- tetragonal Co2AgAl3 [P4/mmm]: r2SCAN (remark: doubtful: it includes the strain energy of another functional's geometry) heat of formation -0.38 eV atom⁻¹
- rhombohedral Zr2GaC [R-3m]: LAK (remark: doubtful: it includes the strain energy of another functional's geometry) heat of formation -0.78 eV atom⁻¹
- monoclinic ordered NaAl0.25Ga0.75PH [Cm]: PBEsol+D3 (remark: doubtful: it includes the strain energy of another functional's geometry) heat of formation -0.45 eV atom⁻¹
- rhombohedral Ba3SrPt3 [R-3]: r2SCAN heat of formation -0.78 eV atom⁻¹
- rhombohedral GeCr2VSe6 [R3]: BEEF-vdW (remark: doubtful: it includes the strain energy of another functional's geometry) heat of formation -0.40 eV atom⁻¹
- cubic CoMg4 [Pm-3m]: HSE06 heat of formation 0.44 eV atom⁻¹
- Ac2Cu2O5 [C2/m]: PBEsol heat of formation -2.15 eV atom⁻¹
- ScPd2Ga [P63/mmc]: PET-OMat-S (machine-learned potential) heat of formation -0.83 eV atom⁻¹
- tetragonal Ba2Sc2Sb2P [I4/mmm]: PBEsol heat of formation -1.15 eV atom⁻¹
- rhombohedral ordered Mg0.25Cd0.5Hg0.25Te [R3m]: WC (remark: doubtful: it includes the strain energy of another functional's geometry) heat of formation -0.41 eV atom⁻¹
- monoclinic BaScTe3 [C2/m]: HSE06 (remark: doubtful: it includes the strain energy of another functional's geometry) heat of formation -1.44 eV atom⁻¹
- triclinic Li4H16As3PC4O12 [P1]: SCAN+rVV10 (remark: doubtful: it includes the strain energy of another functional's geometry) heat of formation -1.13 eV atom⁻¹
- orthorhombic CsAg2BrCl2 [Cmcm]: SevenNet-l3i5 (machine-learned potential) heat of formation -0.99 eV atom⁻¹
- MnGeCl4 [C2/m]: r2SCAN+rVV10 heat of formation -1.28 eV atom⁻¹
- monoclinic KSnFI2 [P2_1/m]: SevenNet-0+D3(BJ) (machine-learned potential) (remark: doubtful: it relaxed to a cell whose proportions differ from the given one's by over 8%) heat of formation -1.68 eV atom⁻¹
- MoNiCu [P-6m2]: SevenNet-0 (machine-learned potential) heat of formation 0.05 eV atom⁻¹
- tetragonal MgLa2Y [P4mm]: SevenNet-0 (machine-learned potential) heat of formation -0.03 eV atom⁻¹
- monoclinic ordered Hf0.5Zr3.5FeNiAs2 [Cm]: r2SCAN heat of formation -0.79 eV atom⁻¹
- monoclinic La5TaNbO12 [C2]: MACE-MPA-0 (machine-learned potential) heat of formation -3.45 eV atom⁻¹
- TaNbC2 [I41/amd]: PBEsol heat of formation -0.66 eV atom⁻¹
- LaScAl2O6 [Imm2]: SevenNet-l3i5 (machine-learned potential) heat of formation -3.21 eV atom⁻¹
- Zr2WSi2 [P4/mbm]: OFR2 (remark: doubtful: it includes the strain energy of another functional's geometry) heat of formation -0.74 eV atom⁻¹
- triclinic MnAsSeS3 [P-1]: rev-vdW-DF2 heat of formation -0.38 eV atom⁻¹
- monoclinic BiSb3S6 [P2_1/m]: r2SCAN (remark: doubtful: it includes the strain energy of another functional's geometry) heat of formation -0.31 eV atom⁻¹
- tetragonal Hf4FePt [P4/mcc]: BLYP (remark: doubtful: it includes the strain energy of another functional's geometry) heat of formation -0.50 eV atom⁻¹
- SrCaY4O8 [F-43m]: BLYP heat of formation -3.74 eV atom⁻¹
- InGa5TeS5 [Cm]: MACE-MPA-0 (machine-learned potential) (remark: doubtful: it includes the strain energy of another functional's geometry) heat of formation -0.56 eV atom⁻¹
- GeSb2Te4 [Pbam], sheet, 1 layer: HSE06 (remark: doubtful: it includes the strain energy of another functional's geometry) heat of formation -0.03 eV atom⁻¹
- monoclinic ordered Zn0.5Cd0.25Hg0.25Te0.25Se0.75 [Cm]: PBEsol heat of formation -0.45 eV atom⁻¹
- monoclinic ordered PbSr0.5Ca0.5Te2 [P2/m]: rev-vdW-DF2 (remark: doubtful: it includes the strain energy of another functional's geometry) heat of formation -1.05 eV atom⁻¹
- MgV4S8 [F-43m]: PET-OMat-S+D3(BJ) (machine-learned potential) heat of formation -1.06 eV atom⁻¹
- orthorhombic Ti3Nb3Rh4Cu4Al2 [Fmm2]: SCAN (remark: doubtful: it includes the strain energy of another functional's geometry) heat of formation -0.38 eV atom⁻¹